DFT results

- SrRuTeO6 [P312]: HSE12 computed width of the largest electronic gap close to EF 2.546 eV, computed E_LUMO − E_HOMO 2.546 eV, largest on-site spin moment 1.366 μB